Calculations on the reaction Hf-O + HBr → Hf-Br + H-O of one molecule with one Hf-O bond in HfO2 (amorphous) (at one 2.21 Å bond picked as typical, with the attacked Hf bonded to 6 O, and the leaving O to 4 Hf at angles of 92°, 97° and 121° to the bond, before the molecule comes) with r2SCAN+rVV10 (remark: a learned potential made the glass) yield a partial charge of the attacked hafnium from Bader analysis of 2.61 e and a net Bader charge on the departing O of -1.35 e.